Computed values

We ran r2SCAN on a Zn atom (bonded to 4 O; 3.81 Å from the defect) at an O vacancy holding two H (charge +2; as one H on metal and a hydroxyl; the missing O was bonded to 1 In, 1 Ga and 2 Zn; nearest metals Ga at 1.8 Å, In at 2.1 Å, Zn at 2.4 Å, Zn at 2.5 Å and In at 3.5 Å) in a-InGaZnO4 (cooling rate 270 K/ps) (remark: not checked against measurements; a learned potential made the glass; without the cell's charged background, about 0.2 eV higher per unit of positive charge; with the core hole its sign may differ) and found that its initial-state contribution to the Zn 1s binding energy shift from the average over Zn atoms in the defect-free film is 0.24 eV and its defect-induced initial-state shift in the Zn 1s binding energy of the same atom is 0.08 eV.